Simulation summary

DFT-r2SCAN predicts that Ga2V4O9 [P-3c1] has a mass density of 5.43 g/cm3, an energy above the convex hull of competing phases of 20 meV per atom and an energy of cohesion of 5.75 eV per atom.
DFT-r2SCAN predicts that the neutral nitrogen vacancy in Hf3Zr2Nb3N8 [Im-3m] (N-rich conditions) has an energy of formation of 0.35 eV.
DFT-r2SCAN predicts that La2Os [Pnma] has a K0 of 58 GPa.
r2SCAN+U gives Mg6MnO8 [Fm-3m] a highest magnetic moment on any atom of 2.65 μ_B, a μ_0M_s of 0.00 T and a FM stabilisation energy against the most favourable competing order of -2 meV per magnetic atom.
DFT-r2SCAN gives CaSc2SiS2 [Cmcm] a volume per atom of 19.5 A^3/atom.
DFT-r2SCAN predicts that ScHf3N5 [Cm] has an E_f of -1.92 eV per atom.
DFT-r2SCAN predicts that Ca7MgZn8O16(10-1) [P1] has a surface formation energy of 1.10 J m-2.
r2SCAN+rVV10 gives KBa5PtBi2 [Immm] (NM calculation) a volume per atom of 40.3 A^3/atom.
DD-RSH-CAM with spin-orbit coupling predicts that wakefieldite (YVO4) has a theoretical bandgap of 6.11 eV. In experiments on it, the optical gap is 4.0 eV (absorption edge, approximate).
DFT-r2SCAN predicts that an aluminum atom occupying a titanium lattice site in pre-perovskite PbTiO3 [I4/m] has an acceptor emission bandwidth at RT of 0.60 eV and a total Huang-Rhys (HR) factor of the defect centre of 26.5.
DFT-r2SCAN predicts that BaCaPd4Si4 [Pmma] has a net magnetic moment μ of 0.00 μB per atom.
DFT-r2SCAN gives MgNi [Fd-3m] an E_f of -0.14 eV per atom.
revTPSS gives Ba3Sr3CuSb2 [P-62m] a mass density of 4.64 g/cm3 and an electronic DOS g(EF) of 0.68 per eV per atom.
DFT-r2SCAN predicts that CsSrRu4As4(001) [P4/nmm] (alternative termination) has a surface formation energy of 0.53 J m-2.
r2SCAN+rVV10 gives the (211) surface of ZnTe [F-43m] a surface formation energy of 0.61 J m-2. As measured, ZnTe (F-43m) has a surface energy of 0.56 J/m² ((110) face, fracture energy, fracture experiments).
DFT-r2SCAN predicts that CoB(111) [Cmcm] (slab: large) has an energy of fluorine adsorption with the regularized-restored SCAN (r²SCAN) functional of -0.79 eV.
r2SCAN+rVV10 gives Cd3TeS2(010) [Fdd2] a CBM depth below vacuum (semi-local functional) of 4.76 eV and an E_vac − E_VBM (semilocal DFT) of 5.94 eV.
DFT-r2SCAN gives BaPdAl(210) [P213] a surface formation energy of 0.74 J m-2.
DFT-r2SCAN gives Fe2TaAl [I4/mmm] an E_f of -0.27 eV per atom.
r2SCAN+U predicts that V2Mo3O12 [P21212] has a net magnetic moment μ of 0.00 μB per atom.
r2SCAN+rVV10 predicts that Hf6Al3Ge7Te2 [I-4m2] has a mass density of 9.44 g/cm3, an energy of cohesion of 5.31 eV per atom and an electronic DOS g(EF) of 0.289 per eV per atom.
OFR2 gives VMo2Si6 [Immm] a net magnetic moment μ of 0.00 μB per atom.
the study of a defect in DD-RSH-CAM (with r2SCAN+rVV10's lattice and size correction) gives a tellurium atom occupying an iodine lattice site in Ga2ThI6 [P21/c] a DD-RSH-CAM donor transition level below the conduction band minimum of 2.16 eV, a defect acceptor ionization energy EA − EV from DD-RSH-CAM of 1.29 eV and a distance of the deepest charge transition level from the closer band edge, calculated with DD-RSH-CAM of 1.29 eV.
DFT-r2SCAN predicts that LaNiIr(110) [Imma] (NM calculation) has a surface formation energy of 1.33 J m-2.
DFT-r2SCAN predicts that an interstitial hydrogen atom in YTaN2 [Pnma] has a binding energy of a single interstitial H atom of -0.14 eV, a ΔV_rel(H_i) of 2.2 Å^3 and a ΔM_tot of the cell on adding one H atom of 0.00 μ_B.
DFT-r2SCAN predicts that Rb2MgHfO2F4 [P4/mmm] has a G-modulus of 69 GPa and a Young's modulus (Y) of 171 GPa.
r2SCAN+rVV10 predicts that K2PdSnS4 [I4/mcm] has a mass density of 3.74 g/cm3, an energy above the convex hull of competing phases of 1 meV per atom and an energy of cohesion of 3.69 eV per atom.
DFT-r2SCAN gives MgZrN2 [R3m] a volume per atom of 12.2 A^3/atom.
r2SCAN+U predicts that Zn15Ni13Al2O30(OH)2 [Cm] has a net magnetic moment μ of 0.03 μB per atom.
r2SCAN+rVV10 predicts that BaY2O2(103) [I4/mmm] has a surface formation energy of 0.72 J m-2.
r2SCAN+rVV10 gives CaThBr6 [Pmma] a volume per atom of 29.1 A^3/atom.
G₀W₀@r2SCAN (with r2SCAN's spin-orbit coupling added) predicts that NaBiSe2 [R-3m] has a theoretical min. direct gap (G0W0, incl. SOC) of 1.40 eV and a theoretical energy difference between the lowest direct and fundamental quasiparticle gaps (G₀W₀ including spin–orbit coupling) of 0.11 eV.